Computed values

Formula  Space group  Case  Functional  Lowest zone-center optical phonon frequency (negative if imaginary) [cm^-1]
ReNiGe  F-43m  -  MACE-MPA-0 (machine-learned potential)  135.8
rock-salt LaAs  -  (001) biaxial strain, ε∥ = -3.6%, ε⊥ = 0  PBE+D3(BJ)  120.4
In4SiO8  C2/m  -  MACE-MPA-0 (machine-learned potential)  -286.4
KCaZrNbO6  F-43m  -  AM05  -182.0
ordered Cd0.5Hg0.5Te  R3m  -  PET-OMat-S (machine-learned potential)  24.10
ScAlO3  P3m1  at a pressure of 10 GPa  PBEsol  159.7
MoSe2  -  2D slab, uniaxial Δa/a0 = +1% at fixed transverse dimensions, with a the shortest lattice vector  GFN1-xTB (tight binding)  138.6
PdNi7  C2/m  -  EAM (force field)  116.7